formula & space group & system & functional & remark & result \\
\hline
Ti4Nb3VN8 & #8 & point defect Mo_Ti (site 3 of 4), 1/12 substitution & r2SCAN & - & D(E) averaged from about 0.4 eV below to about 0.4 eV above E_F 0.430 states/eV per atom \\
Mn3CoAl4 & #123 & point defect Ge_Al (12-fold site), 1/16 substitution & PBEsol & - & D(E) averaged from about 0.4 eV below to about 0.4 eV above E_F 0.543 states/eV per atom; spin polarization near the Fermi level -31.47 %; net spin magnetization integrated over the cell 26.35 μ_B; maximum local spin moment 2.262 μ_B \\
PtAgF4 & #69 & point defect Hg_Ag, 1/4 substitution & r2SCAN & - & D(E) averaged from about 0.4 eV below to about 0.4 eV above E_F 0.947 states/eV per atom \\
Fe3N2 & #62 & - & r2SCAN & - & D(E) averaged from about 0.4 eV below to about 0.4 eV above E_F 0.551 states/eV per atom; spin polarization near the Fermi level -19.67 %; maximum local spin moment 3.065 μ_B \\
ZrTi2SnSe8 & #3 & - & r2SCAN+D3(BJ) & - & D(E) averaged from about 0.4 eV below to about 0.4 eV above E_F 0.195 states/eV per atom; ΔH_mix relative to ZrSn3Se8 (P2/m) and ZrTi3Se8 (P2/m) 28.28 meV per atom \\
NbPt12Zn3 & #123 & point defect Ga_Pt (site 2 of 5), 1/24 substitution & TASK & - & D(E) averaged from about 0.4 eV below to about 0.4 eV above E_F 0.550 states/eV per atom \\
Mg14InBi & #187 & - & r2SCAN+SOC & - & D(E) averaged from about 0.4 eV below to about 0.4 eV above E_F 0.389 states/eV per atom \\
Hf2Au2In & #136 & - & SOGGA11 & - & D(E) averaged from about 0.4 eV below to about 0.4 eV above E_F 0.527 states/eV per atom \\
Cs2IrCl4Br2 & #139 & - & SCAN+rVV10 & - & D(E) averaged from about 0.4 eV below to about 0.4 eV above E_F 0.564 states/eV per atom; spin polarization near the Fermi level -45.56 %; maximum local spin moment 0.605 μ_B \\
CsAgCl3 & #139 & point defect Rb_Cs, 1/6 substitution & r2SCAN & - & D(E) averaged from about 0.4 eV below to about 0.4 eV above E_F 0.220 states/eV per atom \\
CoNi3Cu4 & #35 & point defect v_Cu (q = 0) (site 3 of 3), periodic cell with 32 atoms & BEEF-vdW & - & D(E) averaged from about 0.4 eV below to about 0.4 eV above E_F 1.092 states/eV per atom; spin polarization near the Fermi level -56.53 %; net spin magnetization integrated over the cell 11.19 μ_B; maximum local spin moment 1.685 μ_B \\
Ca2RuGa3 & P63/mmc & - & PBEsol & - & D(E) averaged from about 0.4 eV below to about 0.4 eV above E_F 0.553 states/eV per atom; isotropic shear modulus μ (Hill approximation) 48.27 GPa; Young's modulus (Voigt–Reuss–Hill average) 119.6 GPa; c11 120.5 GPa; c12 39.68 GPa; c13 51.18 GPa \\
Sc6RuTe2 & #157 & - & r2SCAN & - & D(E) averaged from about 0.4 eV below to about 0.4 eV above E_F 0.896 states/eV per atom \\
SnGe13 & P1 & neutral Ge vacancy (site 2 of 13), 28-atom cell & GFN1-xTB (tight binding) & - & D(E) averaged from about 0.4 eV below to about 0.4 eV above E_F 0.302 states/eV per atom \\
ZrAg2In & #99 & point defect Ag_In (q = 0), periodic cell with 32 atoms & r2SCAN & - & D(E) averaged from about 0.4 eV below to about 0.4 eV above E_F 0.604 states/eV per atom \\
Y2Rh3Si & #194 & point defect Rh_Y (q = 0), periodic cell with 36 atoms & r2SCAN+SOC & - & D(E) averaged from about 0.4 eV below to about 0.4 eV above E_F 0.554 states/eV per atom \\
Zr2TiNb3N6 & P3m1 & B substituting for N (site 3 of 6), 1 in 24 & r2SCAN & - & D(E) averaged from about 0.4 eV below to about 0.4 eV above E_F 0.367 states/eV per atom \\
HfTa2Si2 & #127 & - & PBEsol & - & D(E) averaged from about 0.4 eV below to about 0.4 eV above E_F 0.290 states/eV per atom \\
PdNiCuIn2 & #156 & point defect v_Ni (q = 0), periodic cell with 30 atoms & PBEsol & - & D(E) averaged from about 0.4 eV below to about 0.4 eV above E_F 0.485 states/eV per atom \\
ScTaAl4 & #216 & point defect La_Sc, 1/4 substitution & r2SCAN+rVV10+SOC & - & D(E) averaged from about 0.4 eV below to about 0.4 eV above E_F 0.307 states/eV per atom \\
ZrFe6P4 & #187 & point defect P_Fe (q = 0) (11-fold site), periodic cell with 33 atoms & HSE06 & - & D(E) averaged from about 0.4 eV below to about 0.4 eV above E_F 0.195 states/eV per atom \\
TaWCr4 & F-43m & neutral Ta vacancy, 24-atom cell & r2SCAN & - & D(E) averaged from about 0.4 eV below to about 0.4 eV above E_F 0.852 states/eV per atom \\
Ir3Co11 & P-6m2 & - & PBEsol & - & D(E) averaged from about 0.4 eV below to about 0.4 eV above E_F 1.162 states/eV per atom; spin polarization near the Fermi level -21.74 %; maximum local spin moment 1.678 μ_B \\
Sr2CoO2Cl2 & #139 & point defect Cu_Co, 1/5 substitution & r2SCAN & doubtful: two programs disagree under PBEsol & D(E) averaged from about 0.4 eV below to about 0.4 eV above E_F 0.048 states/eV per atom \\